Computed values

HISS predicts that an O vacancy near the interface of amorphous Al2O3 on cubic bixbyite In2O3(001) (4.7 Å into the bixbyite In2O3 from interface 1, at a site bonded to 4 In) (remark: one site in one model; the same calculation in HSE06 missed its lab check) has a position of the +2/+1 defect level above the bixbyite In2O3 valence band maximum of 3.31 eV and a position of the +1/0 defect level above the bixbyite In2O3 valence band maximum of 3.39 eV.